DFT results

According to r2SCAN meta-GGA, intermetallic Ni2Zn2Al [Imma] has a states at the Fermi level per eV per atom of its element (Ni 3d) of 0.50, a states at the Fermi level per eV per atom of its element (Zn 3d) of 0.008 and a states at the Fermi level per eV per atom of its element (Al 3p) of 0.41.
At the r2SCAN meta-GGA level, intermetallic LaPd3Au2 [P6/mmm] shows a width of hyperbolic range of 0.00 eV and a mean interband ε2 from 800 to 2500 nm of 29.